Computed values

| Formula | Space group | Case | Theory | Remark | Result |
|---|---|---|---|---|---|
| Au1 In1 Ni2 | P6mm, #183 | - | HSE06 hybrid DFT | doubtful: it includes the strain energy of another functional's geometry | formation energy 0.04 eV/atom |
| beta-ZrSi | - | (100) slab, slab thickness = 9.3 Å | r2SCAN meta-GGA | - | work function 3.98 eV |